Calculated properties

Task: estimate the DFT (r2SCAN) result for a neutral N vacancy in cubic Hf3N4 [I-43d] (28-atom cell).
Answer: average outward displacement of the defect's nearest neighbors 0.004 Å and displacement d_max of the most displaced host atom 0.107 Å

Q: What does rev-vdW-DF2 give for a neutral Pd-on-S antisite (site 3 of 3) in Ta2PdS6 [C2/m] (27-atom cell)?
A: The average outward displacement of the defect's nearest neighbors is 0.024 Å and the displacement d_max of the most displaced host atom is 0.148 Å.